Simulation summary

| Formula | Space group | Theory | Calculated band gap [eV] |
|---|---|---|---|
| BGaP2 | P3m1 | SCAN | 0.60 |